rhombohedral Cs3NbPoS3 [R3m] by r2SCAN+rVV10 => density of states effective mass for electrons 2.3 m0, effective conduction band density of states (300 K) 8.8e+19 per cm³, energy separation between the two lowest conduction bands 0.00 eV, hole effective mass m_p* 9.6 m0, m*_DOS,h 10 m0, valence-band effective DOS at 300 K 8.3e+20 per cm³
triclinic Mn2O20Ta6Zn3 [P1] by r2SCAN+U => density of states effective mass for electrons 1.0 m0, effective conduction band density of states (300 K) 2.5e+19 per cm³, energy separation to the next conduction band of the same spin 0.68 eV, separation between the spin-up and spin-down conduction band minima 0.00 eV, hole effective mass m_p* 7.9 m0, m*_DOS,h 7.1 m0
orthorhombic Ba3H5I [Cmcm] by r2SCAN => density of states effective mass for electrons 0.88 m0, effective conduction band density of states (300 K) 2.1e+19 per cm³, energy separation between the two lowest conduction bands 0.39 eV, hole effective mass m_p* 1.2 m0, m*_DOS,h 1.7 m0, valence-band effective DOS at 300 K 5.7e+19 per cm³
orthorhombic C20H18S2 [Cmc2_1] by r2SCAN+rVV10 => density of states effective mass for electrons 4.6 m0, effective conduction band density of states (300 K) 2.5e+20 per cm³, energy separation between the two lowest conduction bands 0.00 eV, hole effective mass m_p* 7.6 m0, m*_DOS,h 6.9 m0, valence-band effective DOS at 300 K 4.5e+20 per cm³
cubic Ho2Ti2O7 (holmium dititanate) [Fd-3m] by r2SCAN => density of states effective mass for electrons 1.8 m0, effective conduction band density of states (300 K) 5.9e+19 per cm³, energy separation between the two lowest conduction bands 0.00 eV, hole effective mass m_p* 1.3 m0, m*_DOS,h 5.3 m0, valence-band effective DOS at 300 K 3e+20 per cm³
tetragonal CuF4Tl2 [I4/mmm] by r2SCAN => density of states effective mass for electrons 3.9 m0, effective conduction band density of states (300 K) 2e+20 per cm³, energy separation to the next conduction band of the same spin 1.82 eV, hole effective mass m_p* 1.8 m0, m*_DOS,h 3.8 m0, valence-band effective DOS at 300 K 1.8e+20 per cm³
triclinic CdCl8Ge2Pb [P-1] by r2SCAN+rVV10 => density of states effective mass for electrons 1.3 m0, effective conduction band density of states (300 K) 3.9e+19 per cm³, energy separation between the two lowest conduction bands 0.62 eV, hole effective mass m_p* 1.9 m0, m*_DOS,h 3.3 m0, valence-band effective DOS at 300 K 1.5e+20 per cm³
orthorhombic BaF4MoO [Pbcm] by r2SCAN+U => density of states effective mass for electrons 4.8 m0, effective conduction band density of states (300 K) 2.6e+20 per cm³, energy separation to the next conduction band of the same spin 0.00 eV, separation between the spin-up and spin-down conduction band minima 1.28 eV, hole effective mass m_p* 11 m0, m*_DOS,h 6.8 m0
orthorhombic AlSb3Sr3 [Pnma] by r2SCAN+rVV10 => density of states effective mass for electrons 0.65 m0, effective conduction band density of states (300 K) 1.3e+19 per cm³, energy separation between the two lowest conduction bands 0.00 eV, hole effective mass m_p* 0.40 m0, m*_DOS,h 0.51 m0, valence-band effective DOS at 300 K 9.1e+18 per cm³
monoclinic Cs3InO3 [P2_1/c] by r2SCAN+rVV10 => density of states effective mass for electrons 0.40 m0, effective conduction band density of states (300 K) 6.2e+18 per cm³, energy separation between the two lowest conduction bands 0.97 eV, hole effective mass m_p* 15 m0, m*_DOS,h 12 m0, valence-band effective DOS at 300 K 1e+21 per cm³
triclinic C16H18N4O4 [P-1] by r2SCAN+rVV10 => density of states effective mass for electrons 3.7 m0, effective conduction band density of states (300 K) 1.8e+20 per cm³, energy separation between the two lowest conduction bands 1.44 eV, hole effective mass m_p* 7.3 m0, m*_DOS,h 11 m0, valence-band effective DOS at 300 K 8.5e+20 per cm³
orthorhombic CoH8Na5 [Cmmm] by r2SCAN => density of states effective mass for electrons 0.90 m0, effective conduction band density of states (300 K) 2.1e+19 per cm³, energy separation between the two lowest conduction bands 1.02 eV, m*_DOS,h 38 m0, valence-band effective DOS at 300 K 5.8e+21 per cm³, energy separation between the two highest valence bands 0.00 eV